Formula & Symmetry & Method & Net moment [μB/atom] \\
\hline
GaMn3N & Pm-3m & r2SCAN meta-GGA & 0.69 \\